Calculated properties

At the rev-vdW-DF2 level, the CH3C(CH2)CH3 adsorbate on Rh(111) shows a nearest surface Rh distance from adsorbate C of 2.13 angstrom and a length of the longest C-C bond within the adsorbed species of 1.51 angstrom.

According to rev-vdW-DF2, adsorbed CH3NC(CH2)NCH2 on the Si-terminated (011) surface of MnP-type RhSi (axis convention b < a < c) has a nearest surface Rh distance from adsorbate C of 2.22 angstrom, a nearest surface Si distance from adsorbate N of 1.81 angstrom, a maximum C-N bond length within the adsorbate of 1.47 angstrom and an adsorbate C–C bond length of 1.41 angstrom.

At the rev-vdW-DF2 level, adsorbed CH3N(C)CH3 on Al/Rh-terminated RhAl(110) shows a nearest surface Rh distance from adsorbate C of 2.00 angstrom and a maximum C-N bond length within the adsorbate of 1.47 angstrom.